Simulation summary

formula  case  theory  remark  d_avg of the bonds involved in the stretching mode [Å]
Si(110) slab with H atoms on the remaining surface sites  band of the Si-H stretch of SiH2 bonded to Ge and Si (2 modes per cell) at the reacting site after the step Si2H6(g) → Si2H5* + H* (at two bonded surface atoms (bare Ge and bare Ge)), 1.3 nm² surface cell  PBEsol  the product may have lower forms  1.506